## tetragonal MgCu4P2 (P42/mnm)
r2SCAN results
calculated density: 5.98 g/cm³
energy relative to competing phases: 10 meV/atom
cohesive energy (E_coh): 3.70 eV/atom
density of states at the Fermi level: 0.14 per eV per atom

## orthorhombic Bi24V2O41 (P222)
r2SCAN results
theoretical bandgap energy: 2.1 eV